First-principles data

At the r²SCAN level, GeLaZn11 (No. 12) shows a lightness (L*) of 89, an a* value of -1, a b* value of 2 and a CIE 1976 a,b chroma of 2.